At the HISS level, an In-site vacancy next to Sn replacing Ga in ZnGaInO<sub>4</sub> (space group P2/m) (cation-ordered model, 6-fold O-coordinated In site, mean neighbour distance 2.19 Å, spin moment 2 μB at charge +2 and 1 μB at charge +1) (remark: the same atoms are lower as another defect; such barriers missed their lab check, and real ones can be far lower) shows a classical barrier for electron capture at charge state +2 (configuration-coordinate diagram) of 0.40 eV, a Marcus-theory energy barrier to electron capture, initial charge +2 of 0.45 eV, a classical hole trapping barrier from configuration-coordinate potential energy curves, defect charge +1 before capture of 0.00 eV and a hole capture barrier from Marcus theory (initial charge state +1) of 0.00 eV.
According to PBEsol on HSE06 geometries, an O vacancy with added S (charge 0; 1.5 Å into the amorphous InGaZnO4 from the interface; nearest its centre are S at 0.0 Å, In at 2.5 Å and In at 2.5 Å) in a stack of amorphous SiO2 on amorphous InGaZnO4 (remark: atoms' shifts narrowly missed their lab check; one small model of the interface) has an initial-state ΔBE(In 3d) due to the defect (avg. of 2 atoms, 2.5 Å from defect center) of 0.23 eV, an initial-state Zn 2p BE with the defect minus that without it, for one atom 2.6 Å from the defect center of 0.05 eV, an initial-state In 3d BE with the defect minus that without it, for one atom 2.6 Å from the defect center of 0.12 eV, an initial-state O 1s BE with the defect minus that without it, for one atom 2.9 Å from the defect center of -0.08 eV, an initial-state O 1s BE with the defect minus that without it, for one atom 3.0 Å from the defect center of -0.21 eV and an initial-state O 1s BE with the defect minus that without it, for one atom 3.1 Å from the defect center of -0.04 eV.
At the HSE06 hybrid DFT level, a Si vacancy near the interface of HfO2/SiO2 on Si(110) (4.4 Å into the Si from interface 4, the lower (110) face of Si against SiO2, at a site bonded to 4 Si) (remark: one site in one model; this method missed its lab check) shows a Fermi contact coupling of 29Si at the atom carrying the most spin, charge state -1 of -358.7 MHz.
At the LAK on r2SCAN geometries level, a Ga atom (bonded to 4 O at 1.85 to 1.92 Å) in amorphous indium gallium zinc oxide with an atomic ratio of In:Ga:Zn = 1:3:2 (undefected host, quenched structure no. 8) (remark: such values missed their lab check; a learned potential made the glass) shows a ⁷¹Ga QCC (C_Q) of -16.7 MHz.
At the HSE06 hybrid DFT level, H in an interstitial position next to B replacing In in InP (charge 0, spin 1/2, about C3v symmetry, nucleus: In with 4 P at 2.54 to 2.55 Å, 2.54 Å from the atom with the most spin, mean of 3 alike) (remark: this charge is never the stable one; the isotropic part lacks core polarization) shows a ¹¹⁵In hyperfine A-tensor eigenvalue with the smallest absolute value of -76.4 MHz, an A(¹¹⁵In) principal value (second largest in magnitude) of -79.4 MHz and a ¹¹⁵In HFC tensor principal value of greatest magnitude of -83.7 MHz.
At the r2SCAN ΔSCF on r2SCAN+rVV10 geometries level, a surface Zn atom (bonded to 4 O; 1.2 Å below the adsorbate-free surface's top heavy atom) beside intact adsorbed H2S on hydroxylated wurtzite ZnO(0001), with 5.6 bridging OH per nm² (coverage 0.92 per nm²) (remark: its lab check passed, but had no case like this; the slab has an unscreened polarization field; at best metastable, as a reacted form is lower; a bond of the surface opens) shows a ΔBE_final(Zn 2p3/2) vs. substrate peak of 0.23 eV.
According to RPBE//r2SCAN+rVV10, the reaction NH3 → NH2* + H* (dissociative adsorption) on uncovered InAs(110) surface (in-plane supercell area 1.57 nm²) (remark: r2SCAN+rVV10 missed its lab check on barriers) has a barrier height referenced to the adsorbed state of 2.03 eV, an E<sub>TS</sub> relative to separated reactants of 1.41 eV and a reverse activation barrier E<sub>a</sub>(rev) of 0.39 eV.
According to LAK on r2SCAN geometries, a Zn atom (bonded to 4 O; 3.77 Å from the defect) (the lower in coupling of 2 such) at an O vacancy with one H 3.8 Å away (charge -1; as H on metal; the missing O was bonded to 2 Ga and 1 Zn; the metals nearest to the vacant site are Zn at 1.7 Å, Ga at 1.8 Å, Zn at 2.1 Å, Zn at 2.4 Å and Zn at 2.8 Å) in amorphous gallium zinc oxide with an atomic Ga:Zn ratio of 1:2 (remark: such values missed their lab check; a learned potential made the glass; metals trap two of the electrons, and in HSE06 such forms are almost never as stable as charge +1) has a ⁶⁷Zn quadrupole coupling constant (C_Q) of 15.3 MHz.
At the PBEsol on r2SCAN geometries level, amorphous Ir<sub>45</sub>Ta<sub>55</sub> with one Ta atom replaced by Ge (averaged over sites) (remark: not checked against measurements; a learned potential made the glass; only 2 sites gave a value; sites were chosen for an easy hop of the host's atom) shows an energy gained on bringing a Ta vacancy from far away to a neighbouring site of -0.32 eV.
At the r2SCAN meta-GGA level, Mn in an interstitial position in AlAs shows a r<sub>min</sub>(Mn–As), charge state q = +2 of 2.50 Å, a r<sub>min</sub>(Mn–As), charge state q = +1 of 2.44 Å and a r<sub>min</sub>(Mn–As), charge state q = 0 of 2.48 Å.
According to G0W0@ωB97X-D3(BJ)//ωB97X-D3(BJ), gaseous Te(tBu)Cl (name: (tert-butyl)chlorotellurium) (remark: not checked against measurements) has an electron binding energy of occupied level 8, numbered downward from the highest with degenerate levels taken together of 14.2 eV, an electron binding energy of occupied level 9, numbered downward from the highest with degenerate levels taken together of 15.5 eV, an electron binding energy of occupied level 10, numbered downward from the highest with degenerate levels taken together of 15.7 eV, an electron binding energy of occupied level 11, numbered downward from the highest with degenerate levels taken together of 17.9 eV, an electron binding energy of occupied level 12, numbered downward from the highest with degenerate levels taken together of 19.8 eV and an electron binding energy of occupied level 13, numbered downward from the highest with degenerate levels taken together of 22.7 eV.
At the ωB97M-V/C-PCM//B3LYP-D4 level, the aqueous Sn(OH)<sub>3</sub>-OSn(OH)<sub>3</sub> + HF<sub>2</sub>⁻ reaction (Sn–O cleavage, SnO<sub>2</sub> cluster model) (4 extra explicit H2O, [etchant] = 1 M, incoming ligand coordinates to the metal first) (remark: this method missed its lab check; the change with temperature is unreliable; the metal has fewer neighbors than in many solids, so may react far more easily than its film; the metal may hold too few waters; ωB97M-V's barriers on metals are below measured ones; forms with a further bridge, which can be much lower, were left out) shows a log10 k (Eyring, per bond, k in s⁻¹, 80 °C, 1 M etchant) of 5.5.